Calculated properties

We ran r2SCAN+rVV10 on r2SCAN geometries on one impact of a neutral 25 eV Ar atom on initially bare W(110), after adding 14.2 F per nm² (incident along the normal, aimed at a point 0.1 Å from the middle of the widest gap between the top atoms, on a line that passes 1.92 Å from F 1.6 Å above the top and 1.74 Å from F 1.2 Å above the top, slab at 0 K, at the moment of the greatest force on the projectile) (remark: not checked against measurements; one trajectory, not a mean) and found that its P.E. w.r.t. the resting slab and a non-interacting projectile is 16.46 eV.
We ran DFT (r2SCAN) on a complex of Al-site La and an O vacancy in alpha-Al2O3 (ground-state structure at each charge state q) (remark: the supercell may bias an open shell's anisotropy; not checked against measurements) and found that its strain derivative of the defect formation energy, dE_f/dε, for biaxial tension in the (001) plane, q = +1, E_F at the VBM is -367 meV/%, its strain sensitivity of the defect formation energy under [100] uniaxial tensile stress, signed minimum over orientations (q = +1, Fermi level at VBM) is -157 meV/% and its maximum strain derivative of the defect formation energy over orientations, uniaxial tension along [100], charge state +1, Fermi level at the VBM is -90 meV/%.
When a complex of Si-site P and a N vacancy in β-Si3N4 (N sublattice position coordinated by 3 Si atoms, mean separation 1.74 Å, total spin magnetization 0 μB (charge state -2), 1 μB (charge state -3)) is calculated with DFT (r2SCAN) (remark: it has rearranged away from the named sites; such energies were too low in their lab check), the vertical PL energy, conduction band electron captured by the defect at q = -2 is 0.13 eV, the vertical absorption energy for exciting an electron from the defect at charge -3 to the conduction band is 2.71 eV, the photon energy of vertical emission on hole capture at charge -3, if radiative is 2.28 eV and the vertical valence-band-to-defect transition energy, initial charge -2 is 4.86 eV.
We ran DD-PBE0 on HSE06 geometries on a complex of Hf-site Mg and Hf-site Si in o-HfO2 (space group Pca2_1, no. 29) (charge -3, spin 1/2, about C1 symmetry, nucleus: Si with 3 O at 1.67 to 1.70 Å, part of the defect and with the most spin) (remark: the electron may be partly the host's own) and found that its ∫(ρ↑ − ρ↓) dV over the atom's Voronoi cell is 0.603 electrons.
We ran r2SCAN on r2SCAN+rVV10 geometries on a surface Ta atom (bonded to 14 Ta, and to N of the adsorbate; 2.2 Å below the adsorbate-free surface's top heavy atom) beside reacted NF3 (split into N (on Ta) and 3 × F (on Ta)) on bare Ta(110) surface (adsorbed at an areal density of 0.81/nm²) (remark: other products may be lower) and found that its net Bader charge of the tantalum atom in the ground state is 0.34 e and its Q_Bader of Ta (final state, incl. core-hole charge) is -0.53 e.
We ran binary-encounter-Bethe (BEB) theory on G0W0 levels//ωB97X-D3(BJ) on gaseous IrCp(thf) (name: (cyclopentadienyl)(tetrahydrofuran)iridium) (remark: not checked against measurements; a ground state's spin is unsure) and found that its Maxwellian electron-impact ionization rate coefficient at T_e = 2 eV is 4.8e-15 m³/s, its Maxwellian electron-impact ionization rate coefficient at T_e = 3 eV is 2e-14 m³/s, its Maxwellian electron-impact ionization rate coefficient at T_e = 5 eV is 8.2e-14 m³/s and its Maxwellian electron-impact ionization rate coefficient at T_e = 10 eV is 3.1e-13 m³/s.
We ran RPBE//rev-vdW-DF2 on CH3CH(CH3)CH3 adsorbed on Al/Ru-terminated RuAl(110) (remark: the same calculation in rev-vdW-DF2 missed its lab check) and found that its chemisorption or physisorption energy (negative if bound) is 0.15 eV and its E_f (vs. CH4(g), H2(g)) is 2.52 eV.
We ran HSE06-D3(BJ)//r2SCAN+rVV10 on the ligand transfer F* + BCl3 → Cl* + BFCl2, which hands Cl to a top Sn atom (originally bonded to 6 F; already with 1 Cl in place of as many F) on SnF4(001) surface (1.65 nm² supercell) (remark: r2SCAN+rVV10 missed its lab check on barriers; the product has a lower form) and found that its overall energy barrier, desorption included (largest energy rise from any state to any later state) is 1.38 eV.
We ran RPBE at r2SCAN's lattice on a complex of Si-site Be and the F interstitial in 4H-SiC (4H, q = -1, C1 defect symmetry) and found that its F–C bond length at the defect is 1.459 angstrom and its Be–F bond length at the defect is 1.559 angstrom.
When tetragonal Y:HfO2 (space group P42/nmc) with 6.25% Y on the cation sublattice, 1.56% compensating vacancies on the O sublattice and sequential dopant filling of adjacent cation layers perpendicular to the polar phase's c axis (fully relaxed Hf30Y2O63 supercell) is calculated with DFT-LDA (remark: the same calculation in r2SCAN+rVV10 missed its lab check), the energy relative to the polar orthorhombic Pca2_1 phase is 26.2 meV per formula unit.
We ran transition-state theory on r2SCAN+rVV10 on a single In adatom on bare Ge(100), with buckled dimers (p(2×2)) (remark: this method missed its lab check on barriers; may depend on the cell and k-mesh; the prefactor is assumed, and may be tenfold off) and found that its hopping rate per path in the easiest direction at 25 °C is 1.4e+09 s⁻¹, its hopping rate per path in the easiest direction at 100 °C is 6.4e+09 s⁻¹, its hopping rate per path in the easiest direction at 250 °C is 3.5e+10 s⁻¹ and its hopping rate per path in the easiest direction at 400 °C is 8.9e+10 s⁻¹.
We ran DFT (r2SCAN) on a Zn atom (bonded to 4 O; 3.94 Å from the defect) at an O vacancy (charge +2; the missing O was bonded to 2 In and 1 Ga; nearest metals In at 2.5 Å, Ga at 2.6 Å, In at 2.6 Å, In at 3.2 Å and In at 3.5 Å) in amorphous In-Ga-Zn-O (In:Ga:Zn = 4:1:1) (remark: not checked against measurements; a learned potential made the glass; without the cell's charged background, about 0.2 eV higher per unit of positive charge; with the core hole its sign may differ) and found that its initial-state Zn 1s core-level binding energy shift relative to the Zn average in the defect-free film is -0.29 eV and its change in the atom's initial-state Zn 1s binding energy on introducing the defect is -0.18 eV.
When a Ga atom (bonded to 4 O at 1.83 to 1.87 Å) in amorphous gallium-zinc oxide (1:1 Ga:Zn) (pristine structure from quench run 8) is calculated with HSE06 on r2SCAN geometries (remark: such values missed their lab check; a learned potential made the glass), the ⁷¹Ga quadrupole coupling constant (C_Q) is 20.2 MHz.
When the band of the Si-Ge stretch of GeH3 bonded to Si (mixed with the motion of the slab's own bonds; one mode per cell) at the reacting site after the step GeH4(g) → GeH3* + H* (at the two atoms of one dimer (bare Si and bare Si)) on bare Si(001) slab with the (2×1) reconstruction (2.4 nm² surface cell) is calculated with DFT (PBEsol) (remark: not checked against measurements; the product may have lower forms; rough, from few k-points), the infrared intensity per cell, sum of the two in-plane polarizations is 0.2 km/mol.
We ran hybrid DFT (HSE06) on Mg on In's site next to interstitial F in bixbyite In2O3 (space group Ia-3) (charge -1, spin 1/2, on the In site with 6 O at a mean 2.18 Å, about C1 symmetry, nucleus: In with 6 O at 2.12 to 2.25 Å, 3.52 Å from the atom with the most spin) (remark: a lower, rearranged state exists) and found that its e²Qq/h of ¹¹⁵In is 126 MHz, its quadrupolar asymmetry parameter η_Q is 0.83, its ∫(ρ↑ − ρ↓) dV over the atom's Voronoi cell is -0.001 electrons, its site-projected net spin of s character (PAW sphere) is -0.001 electrons and its p-projected spin magnetization within the atom's PAW sphere is -0.001 electrons.
When (H3Si)3N adsorbed on pristine GaN(10-10) (associative (non-dissociative) adsorption at 1.01 nm⁻²) is calculated with RPBE-D3//r2SCAN+rVV10 (remark: not checked against measurements; at best metastable, as a reacted form is lower in r2SCAN+rVV10), the E_slab+ads − E_slab − E_ads,free is -1.02 eV.
When an O atom (bonded to 1 In, 1 Ga and 1 Zn; 2.92 Å from the defect) at an O vacancy (charge 0; the missing O was bonded to 4 In; nearest metals In at 1.8 Å, In at 2.1 Å, In at 2.4 Å, In at 2.6 Å and In at 3.8 Å) in amorphous In-Ga-Zn-O (In:Ga:Zn = 3:1:1) is calculated with DFT (r2SCAN) (remark: not checked against measurements; a learned potential made the glass; with the core hole its sign may differ), the initial-state O 1s core-level binding energy shift relative to the O average in the defect-free film is -0.02 eV and the change in the atom's initial-state O 1s binding energy on introducing the defect is 0.24 eV.
We ran r2SCAN molecular dynamics on one impact of a neutral 5 eV F atom on monolayer hexagonal BN (h-BN), freestanding (incident along the normal, on a line that passes 0.71 Å from B at the top and 0.73 Å from N at the top, slab at 0 K, at the moment of the greatest force on the projectile) (remark: one trajectory, not a mean) and found that its net force on the projectile is 16.9 eV/Å, its distance from the impinging particle to its closest boron neighbor is 1.23 angstrom, its vertical distance of the projectile below the host's top atom (negative above it) is -1.13 angstrom and its projectile KE is 0.70 eV.
We ran binary-encounter-Bethe (BEB) theory on G0W0 levels//ωB97X-D3(BJ) on gaseous GaMe2(NEtMe) (name: (ethylmethylamido)dimethylgallium) (remark: not checked against measurements) and found that its total electron-impact ionization cross section at 70 eV is 21.4 Å², its total electron-impact ionization cross section at 100 eV is 20.8 Å², its total electron-impact ionization cross section at 200 eV is 16.6 Å², its total electron-impact ionization cross section at 500 eV is 9.95 Å² and its total electron-impact ionization cross section at 1000 eV is 6.12 Å².
We ran a mean-field microkinetic model on RPBE//rev-vdW-DF2 (worse than guessing on published processes) on thermal ALD of Co on Co(0001) from Co(EtCp)2, then chd (doses: 10 Pa for 2 s then 100 Pa for 10 s, with 5 s purges, chd: 1,3-cyclohexadiene) (remark: this model missed its lab check; the model has no sink for the precursor's carbon, so any that stays limits growth; saturation is unsure, as dense layers rebuild the surface; no growth of Co, with solid C favoured; that may be false, as this functional puts deposition too far uphill) and found that its net Co atom uptake per ALD cycle at 300 °C is 0.00 atoms/nm² and its net Co atom uptake per ALD cycle at 400 °C is 0.00 atoms/nm².
When gold in place of an tungsten atom in amorphous W39Si23N38 (averaged over sites) is calculated with DFT (r2SCAN) (remark: a learned potential made the glass), the Q_B(Au) is -0.53 e, the volume enclosed by the zero-flux surfaces around Au is 19.6 Å3, the local moment on the Au atom is 0 μB and the d_min(Au–X), X = any neighbouring atom is 2.25 angstrom.
We ran TASK on r2SCAN+rVV10 geometries on the short-circuited Rh/o-Hf0.5Zr0.5O2/Rh heterostructure (polar Pca2_1 phase, all layers (111)-oriented) (6 cation planes thick, ordered alloy, fcc Rh strained to fit the film, abrupt single-domain model, polarization counted from cubic fluorite, with 1/2 O removed and 1/2 F added for each outermost cation at its top interface, polarized away from the top interface) (remark: not checked against measurements) and found that its change in electron barrier height at the top interface relative to the stoichiometric interface is -0.35 eV.
We ran RPBE//r2SCAN+rVV10 on the removal of one surface atom as Ru(g) on Ru(10-10) surface carrying 4.4 adsorbed hydrogen atoms per nm², with no termination before adsorption (0.92 nm² supercell) (remark: not checked against measurements; an upper bound; its electronic state is in doubt; r2SCAN+rVV10's magnetism here may be an artefact) and found that its minimum removal energy over the sites sampled, any ligands coming from the surface is 6.95 eV.
When a Zn atom (bonded to 4 O at 1.92 to 1.98 Å) in amorphous In-Zn oxide (In:Zn = 2:1) (defect-free, quenched sample 6) is calculated with DFT (r2SCAN) (remark: such values missed their lab check; a learned potential made the glass), the C_Q (e²qQ/h) of ⁶⁷Zn is -12.8 MHz and the η_Q is 0.76.
When the reaction Ni(iPr-amd)* → Ni(CH3CH(CH3)NC(CH3)NC(CH3)CH3)* + H* on Al-terminated Ni2Al3(10-11) (iPr-amd: N,N'-diisopropylacetamidinate) is calculated with rev-vdW-DF2 (remark: this method missed its lab check; the barrier may be too low, as DFT didn't follow the whole path), the activation energy from the adsorbed reactant is 1.61 eV.
When atomic Cl adsorbed on Si-terminated CoSi2(111) precovered with 1.3 iPr-amd per nm² (1.49 nm² cell, iPr-amd: N,N'-diisopropylacetamidinate) is calculated with RPBE//rev-vdW-DF2 (remark: the same calculation in rev-vdW-DF2 missed its lab check on clean surfaces; the clean surface's cell may differ in width), the ΔΔE_ads vs. clean surface (positive = weaker binding) is -0.10 eV.
When the reaction HCOOH* + Br* → HCOO* + HBr* on Mo(321) precovered with 6.3 Br per nm² (supercell area of 1.11 nm²) is calculated with RPBE//rev-vdW-DF2 (remark: the layer rearranges into a higher form than its reference, and a lower one may exist), the reaction barrier referenced to the separately adsorbed reactants is 1.40 eV and the reverse barrier referenced to the products adsorbed separately is 1.05 eV.
We ran hybrid DFT (HSE06) on a complex of N-site C and an Al vacancy in wurtzite AlN (total spin moment of 1 μB in the -1 charge state and 0 μB in the -2 charge state) (remark: one charge is never the lowest (negative U)) and found that its trap level E_t − E_v (2-/-) is 2.39 eV and its trap depth E_c − E_t (2-/-) is 3.21 eV.
When a gain peak (mostly the umbrella of CH3 bonded to C) in the infrared difference spectrum (after less before, reacting groups only, field normal to the surface, 20 cm-1 line width) of the step O-H* + O-Si(nPr)Cl2* → (O)2Si(nPr)Cl* + HCl (earlier: Si(nPr)Cl3 binds at O-H and loses Cl as HCl) on amorphous SiO2 surface carrying 4.1 × 10¹⁴ OH/cm² (1.5 nm² surface cell) is calculated with r2SCAN+rVV10 (remark: not checked against measurements; one small patch, and a learned potential made the glass; the product may have lower forms), the integrated absorption intensity A gained per cell, as for one IR line of equal height is 1.4 km/mol.
We ran hybrid DFT (HSE06) on N on O's site next to Y on Zr's site in ZrSiO4 (space group I41/amd) (charge 0, spin 1, about Cs symmetry, nucleus: O with 1 Si at 1.62 Å, 1 Zr at 2.20 Å and 1 Y at 2.27 Å, 2.7 Å from the atom with the most spin) and found that its p-projected spin magnetization within the atom's PAW sphere is 0.015 electrons.
We ran harmonic transition-state theory on r2SCAN+rVV10//rev-vdW-DF2 on Al(C2H5)3Cl* dissociation to Al(C2H5)3* + Cl* on the (110) face of Al-terminated D0₂₃ (ZrAl3-type) ZrAl3 (remark: the same calculation in rev-vdW-DF2 missed its lab check on barriers; only an estimate, as no saddle converged; further bonds break past the saddle) and found that its log10 k_fwd (s⁻¹) at 200 °C is 8.9, its log10 k_fwd (s⁻¹) at 300 °C is 9.6, its log10 k_fwd (s⁻¹) at 400 °C is 10.2 and its log10 k_b (s⁻¹ per site, unit coverages) at 300 °C is 5.5.
When a free-standing (101) film of 8 cation layers cut from polar orthorhombic (Pca21) ZrO2 (polar axis c, with 3 NH3 taken up on each face per 37 Å² cell) is calculated with one-shot HSE06 on r2SCAN+rVV10 orbitals and geometries (remark: not checked against measurements; it may have no barrier to the lower form; sensitive to the arrangement of H; only metastable; the k-mesh can miss a band edge), the electron affinity χ of the negatively poled surface, referenced to the bulk conduction band minimum is 0.53 eV.